Computed values

* initially bare (110) surface of rutile GeO2 after exchanging 2.8 oxygen atoms per square nanometer for 2 bromine atoms apiece, removal of one surface atom as GeBr4(g), 1.07 nm² surface cell: HSE06//r2SCAN+rVV10 (remark: not checked against measurements; an upper bound; sensitive to the slab's thickness) energy of removal at the most favourable site found, using surface ligands where any are needed 0.69 eV